Computed values

Task: estimate the hybrid DFT (HSE06) result for YRuRh₂C [#123] (remark: doubtful: the average over energy may be far from the value at the Fermi level itself, and can even change the other way).
Answer: density of states within about 0.4 eV of the Fermi level 0.436 states/eV per atom

Q: What does DFT (PBEsol) give for IrRhZnAl [F-43m] (remark: without LO-TO splitting)?
A: The highest zone-center phonon is 314 cm⁻¹.

Q: What does DFT (PBEsol) give for the (010) face of potassium ditungstate (K₂W₂O₇) [#14] (thickness t = 13.7 Å)?
A: The electron affinity is 3.41 eV.

Q: What does DFT (PBEsol) give for the Ir₃PtAl₄ (110) surface [#123] (thickness t = 6.2 Å)?
A: The density of states within about 0.2 eV of the Fermi level is 0.641 states/eV per atom.

Task: estimate the DFT-LDA result for a neutral H interstitial in Ti3Cr2Si3 [P63/mcm] (32-atom cell, from the pure elements) (remark: doubtful: it includes the strain energy of another functional's geometry).
Answer: formation energy -0.92 eV

Task: estimate the hybrid DFT (HSE06) result for the LaZnAl (110) surface [#62] (thickness t = 7.9 Å).
Answer: work function 3.01 eV

Q: What does hybrid DFT (HSE06) give for the CoNiSi (110) surface [#62] (thickness t = 4.4 Å) (remark: doubtful)?
A: The work function is 4.78 eV.

Q: What does PBEsol+DMFT give for the Cu₄MnSe₄ (001) surface [#121] (thickness t = 5.6 Å)?
A: The calculated band gap is 0.00 eV.

Q: What does HISS give for the Cs₂PdSb₂ (010) surface [#63] (thickness t = 15.1 Å) (remark: doubtful: the k-points may have missed a band edge, or a crossing of bands)?
A: The calculated smallest direct gap is 1.732 eV.

Task: estimate the hybrid DFT (HSE06) result for the PbCdSn₂Te₄ (010) surface [#12] (thickness t = 11.1 Å).
Answer: ionization energy 4.62 eV

Task: estimate the DFT (r2SCAN) result for the (010) face of iridium monosilicide (IrSi) [#14] (thickness t = 11.4 Å).
Answer: density of states within about 0.2 eV of the Fermi level 0.276 states/eV per atom

Q: What does optPBE-vdW give for the Zr₄Zn₃Al (110) surface [#123] (thickness t = 4.3 Å)?
A: The work function is 3.72 eV.

Q: What does hybrid DFT (HSE06) give for a neutral vacant gallium site (Vac_Ga) in Sc₄NiCu₂Ga [#166] (32-atom supercell, elemental reference states) (remark: doubtful: it includes the strain energy of another functional's geometry)?
A: The formation energy is 2.11 eV.

Q: What does rev-vdW-DF2 give for a two-dimensional crystal of IrSF [#156] (2-layer-thick film)?
A: The calculated band gap is 0.97 eV.

Task: estimate the PBEsol+DMFT result for W₅Cr [#12].
Answer: calculated band gap 0.00 eV

Q: What does v2-sregTM give for neutral interstitial oxygen (Oᵢ) in CaMg₃Bi₃ [#148] (28 atoms per supercell)?
A: The density of states within about 0.4 eV of the Fermi level is 0.310 states/eV per atom.

Q: What does DFT (r2SCAN) give for Sc4BiTeSe2 [I-4m2]?
A: The volume is 23.6 Å³ per atom.

Task: estimate the OFR2 result for antimony replacing iron (Sb_Fe) in tetragonal iron disilicide (on 1 of 8 sublattice sites).
Answer: density of states within about 0.4 eV of the Fermi level 0.289 states/eV per atom, spin polarisation near the Fermi level 18.58 %, net spin moment of the cell 5.663 μB and largest spin moment on one atom 0.861 μB

Q: What does optB88-vdW give for Hf₃MoRu₂ [#123]?
A: The density of states within about 0.2 eV of the Fermi level is 0.675 states/eV per atom.

Q: What does hybrid DFT (HSE06) give for RbLiTe [#129] (remark: doubtful)?
A: The hole mass (harmonic mean over directions) is 0.774 m_e.

Task: estimate the HISS result for the EuHg (110) surface [#221] (thickness t = 8.1 Å).
Answer: calculated band gap 0.00 eV

Task: estimate the PET-OMAD-S (machine-learned potential) result for LiZrRhSn [#216].
Answer: shear modulus (Hill average) 59.70 GPa, Young's modulus (Hill average) 154.7 GPa, elastic constant C11 176.4 GPa, elastic constant C12 101.3 GPa, elastic constant C44 81.46 GPa and Poisson's ratio (Hill average) 0.296

Task: estimate the SevenNet-0 (machine-learned potential) result for the YGeBi (001) surface [#63] (thickness t = 6.2 Å).
Answer: surface energy 0.54 J/m²

Q: What does PBEsol+D3(BJ) give for the SrH₄N₂ (001) surface [#141] (thickness t = 13.6 Å)?
A: The ionization energy is 3.96 eV.